Calculated properties

tetragonal In₃Pd₄SnSr₂ in P4̄m2, no. 115 by r²SCAN -> density of states at the Fermi level 0.44 per eV per atom